compound; symmetry; theory; transverse acoustic velocity vT in polycrystalline form [km/s]; Debye temperature from elastic wave velocities [K]
Be₃HgTe₂S₂; #35; MACE-MPA-0 (machine-learned potential); 2.341; 280.0
Zr3ScCo8Al4; Pm-3m; PBEsol; 3.083; 433.1